First-principles data

The (100) facet of HfZrAg [P4/nmm, #129] (7.7 Å thick) was studied in r²SCAN+rVV10+SOC, where its electron work function equals 3.51 eV.